Calculated properties

## Pd8ZnSb2 [Immm], 121Sb Mössbauer effect
DFT-r2SCAN results
isomer shift against InSb (Sb): 1.87 mm/s
quadrupole coupling (Sb): 1.44 mm/s
field gradient Vzz (Sb): -3.28 ×10²¹ V/m²
field gradient's asymmetry (Sb): 0.02

## Fr2AuCl5 [I4mm]
r2SCAN+rVV10 results
energy of formation: -1.43 eV per atom